## In2O3 glass, reaction In-O + HCl → In-Cl + H-O of one molecule with one In-O bond, site: one bond selected for low TS energy, length: 2.21 Å, attacked In neighbours: 5 O, leaving O neighbours: 4 In, angles to the bond at O: 91°, 97°, 155°
PBE0-D3(BJ) on r²SCAN+rVV10 geometries results
remark: a learned potential made the glass
computed band gap at Γ of the host cell before the molecule is added: 2.79 eV

## Na2Si2O5 glass, reaction Si-O + HF → Si-F + H-O of one molecule with one Si-O bond, one site chosen for a low-lying TS, bond length 1.57 Å, attacked Si neighbors: 4 O, leaving O neighbors: 1 Si + 3 Na, angles to the bond: 99°, 101°, 116°
PBE0-D3(BJ) on r²SCAN+rVV10 geometries results
remark: a learned potential made the glass; the molecule falls apart with no barrier; the attacked bond doesn't fully break
computed supercell band gap at Γ in the product state: 5.96 eV

## GeSe2 glass, reaction Se-Se + HCl → Se-Cl + H-Se of one molecule with one Se-Se bond, at one 2.4 Å bond picked for a low transition state, with the attacked Se bonded to 1 Ge and 1 Se, and the leaving Se to 1 Ge and 1 Se at an angle of 94° to the bond
PBE0-D3(BJ) on r²SCAN+rVV10 geometries results
remark: a learned potential made the glass; the highest of 2 saddles
computed transition-state band gap at Γ: 2.27 eV

## GeS2 glass, reaction S-S + H2 → S-H + H-S of one molecule with one S-S bond, at one 2.06 Å bond picked for a low transition state, for a low product and as typical, with the attacked S bonded to 1 S and 1 Ge, and the leaving S to 1 S and 1 Ge at an angle of 101° to the bond
PBE0-D3(BJ) on r²SCAN+rVV10 geometries results
remark: a learned potential made the glass
computed band gap at Γ of the host cell before the molecule is added: 2.72 eV
computed zone-centre energy gap of the cell before the neighbouring molecule reacts: 2.72 eV
computed transition-state band gap at Γ: 2.53 eV
computed supercell band gap at Γ in the product state: 2.69 eV

## sp²-bonded amorphous BN, reaction B-N + HBr → B-Br + H-N of one molecule with one B-N bond, for one representative 1.46 Å B–N bond, attacked B coordinated by 3 N, leaving N by 3 B, at 121° and 129° to the breaking bond
PBE0-D3(BJ) on r²SCAN+rVV10 geometries results
remark: the glass is a bond-switching model; the molecule splits at another bond first; the attacked bond doesn't fully break
computed supercell band gap at Γ in the product state: 4.14 eV

## InGaZnO4 glass, reaction Ga-O + H2O → Ga-OH + H-O of one molecule with one Ga-O bond, at a 1.87 Å Ga–O bond taken as representative, attacked Ga coordinated to 5 O, leaving O to 1 Ga, 2 Zn and 1 In at angles of 103°, 106° and 131° to the bond
PBE0-D3(BJ) on r²SCAN+rVV10 geometries results
remark: a learned potential made the glass
computed band gap at Γ of the host cell before the molecule is added: 3.24 eV
computed zone-centre energy gap of the cell before the neighbouring molecule reacts: 3.43 eV

## Ta2O5 glass, reaction Ta-O + H2S → Ta-SH + H-O of one molecule with one Ta-O bond, one bond selected for low E_product, r = 1.94 Å, θ(Ta–O–Ta) = 133°, nearest neighbors of attacked Ta: 6 O, of leaving O: 2 Ta
r²SCAN+rVV10 results
remark: a learned potential made the glass
computed band gap at Γ of the host cell before the molecule is added: 3.66 eV
computed zone-centre energy gap of the cell before the neighbouring molecule reacts: 3.53 eV

## carbon-doped oxide (SiCOH) with one CH3 per Si (amorphous Si22C22O33H66 model), reaction Si-O + H2S → Si-SH + H-O of one molecule with one Si-O bond, attack on Si bonded to 3 O and 1 C, cleaving one typical 1.62 Å bond to O that bridges 2 Si at 148°
PBE0-D3(BJ) on r²SCAN+rVV10 geometries results
remark: the glass is a bond-switching model
computed band gap at Γ of the host cell before the molecule is added: 7.65 eV
computed zone-centre energy gap of the cell before the neighbouring molecule reacts: 6.70 eV
computed transition-state band gap at Γ: 5.88 eV
computed supercell band gap at Γ in the product state: 6.76 eV